Calculated properties

Task: estimate the DFT-r2SCAN result for monoclinic Li₂Np₃PuS₆ in C2/m.
Answer: magnetic moment 1.5 μB/atom